Ba2Zn3Ga4Sn (P-4m2, no. 115), neutral barium self-interstitial (Ba_i), 30-atom cell, from the pure elements by SOGGA (remark: doubtful: it includes the strain energy of another functional's geometry) → formation energy 1.8 eV
InAl3PAs3 (R3m), (11-20) surface, 4.1 Å film by HISS → calculated band gap 2.9 eV